Calculated properties

With transition-state theory on r2SCAN+rVV10, we obtain for the reaction [C2F3O2]* + MoCl5 → Cl* + [C2F3O2]MoCl4 at a full inhibitor layer of CF3COOH (bound by CF3COOH + OH* → C2O2F3* + H2O; 3.4 per nm²), less one molecule per cell, on amorphous SiO2 surface bearing 4.1 OH groups per nm² (1.45 nm² cell, gas at 10 Pa) (remark: not checked against measurements; one patch of a glass that a learned potential made; the slab has a lower form; with estimated vibrations) a log10 of the forward prefactor in s⁻¹ at 400 °C, with the adsorbed state as the initial state of 11.8 and a log10 of the rate constant from the adsorbed state in s⁻¹ at 400 °C of -2.5.

Calculations on the 96 O atoms in low-density non-crystalline InGaZnO4 (mass density 4.75 g/cm³) (defect-free, quenched sample 5) with r²SCAN (remark: not checked against measurements; a learned potential made the glass) yield an average initial-state O 1s binding energy shift of the 3 atoms coordinated by 3 In, relative to the average over all O atoms of -0.43 eV, an O 1s XPS binding energy shift from the all-O average (initial-state approximation, mean of the 3 sites bonded to 3 In and 1 Ga) of 0.55 eV, an O 1s XPS binding energy shift from the all-O average (initial-state approximation, mean of the 3 sites bonded to 3 In and 1 Zn) of 0.47 eV, an O 1s XPS binding energy shift from the all-O average (initial-state approximation, mean of the 7 sites bonded to 1 In and 2 Ga) of 0.02 eV, an average initial-state O 1s XPS chemical shift from the overall mean binding energy for the 16 atoms coordinated to 1 In, 1 Ga and 1 Zn of -0.01 eV and an average initial-state O 1s XPS chemical shift from the overall mean binding energy for the 4 atoms coordinated to 1 In, 1 Ga and 2 Zn of 0.22 eV.